Computed values

Within PET-OMAD-S (machine-learned potential), Hf2SnSiO8 in I-4m2 (+1.5% biaxial strain in the (001) plane) is found to have an energy relative to the unstrained structure of 5.458 meV/atom and an average in-plane stress (tensile positive) of 4.797 GPa.

BaMn₃Sn₆ in Cmcm was studied in PBE, where its unit-cell edge length a equals 8.172 angstrom, its lattice parameter b equals 26.70 angstrom and its c-axis lattice parameter equals 4.378 angstrom.

Ga2PSb in P3m1 was studied in PET-OMAD-S (machine-learned potential), where its Hill shear modulus equals 31.45 GPa, its VRH-averaged elastic modulus E equals 80.48 GPa, its elastic stiffness c11 equals 103.8 GPa, its elastic stiffness c12 equals 43.44 GPa, its elastic stiffness c13 equals 29.48 GPa and its elastic stiffness c33 equals 136.2 GPa.

Within LDA, Cd2Zn6S6TeSe in Pm (+1% biaxial strain in the (100) plane) is found to have an electron band mass of 0.11 m₀.